Simulation summary

crystal; symmetry; case; method; result
monoclinic CoSc₂; C2/m; -; r2SCAN; "Sc 3d PDOS at EF (states/eV/Sc atom) 0.61; Co 3d PDOS at EF (states/eV/Co atom) 0.21"
beta-AgVO3; Cm; -; r2SCAN; splitting of the top two valence bands 0.08 eV
orthorhombic Ga₂ZnIr; Cmcm; 193Ir Mössbauer spectrum; r2SCAN; δIS (Ir, rel. to Ir metal) -0.44 mm/s
cubic AlRbFr₂Cl₆; Fm-3m; -; r2SCAN+rVV10; maximum chlorine nuclear quadrupole resonance (NQR) frequency 9.70 MHz
triclinic Mo₂ZnO₄; P1; -; r2SCAN+U; "electron effective mass at 28° from the b axis 0.46 mₑ; electron eff. mass (5° off the (100) normal) 0.48 mₑ; effective mass of electrons at an angle of 2° to [01−1] 0.52 mₑ"
La6C2O2N; C2/m; -; r2SCAN; average volume per atom 20.7 Å³ per atom
triclinic Bi₆O₅F₈; P1; -; r2SCAN; "elastic tensor component C44 33.6 GPa; elastic tensor component C55 42.1 GPa; elastic tensor component C66 34.1 GPa; elastic tensor component C14 -7.5 GPa; elastic tensor component C15 -7.2 GPa; elastic tensor component C16 -1.8 GPa"
tetragonal AlPt₂CeSi; P4/nmm; -; r2SCAN; "average Bader charge of Ce 1.63 e; average Bader charge of Pt -2.14 e; average Bader charge of Al 1.80 e; average Bader charge of Si 0.85 e"